Computed values

V_O + F near the interface of a-SiO2 on a-InGaZnO4 (model 2), distance from interface 2 into the amorphous InGaZnO4: 6.4 Å
functional: HISS
remark: one site in one model; shallow levels aren't counted
stable charge across the gap of amorphous InGaZnO4: 1 e

O vacancy with added H near the amorphous Al2O3/amorphous InGaZnO4 interface, distance from interface 1 into the amorphous InGaZnO4: 6.4 Å
functional: HISS
remark: one site in one model; shallow levels aren't counted; the passivant doesn't stay bonded at the defect; includes a wider rearrangement of the stack
stable charge across the gap of amorphous InGaZnO4: 3 e